DFT results

At the GGA-PBE level, Na₃ClI₂ [No. 164] shows a lowest optical phonon frequency at Γ (imaginary shown as negative) of 42.38 cm-1 and a one-third of the trace of the high-frequency dielectric tensor of 3.111.

According to DFT-LDA, GeSn₂ZnO₄ [No. 44] (3 GPa) has a hole effective mass (harmonic mean over directions) of 0.781 m_0.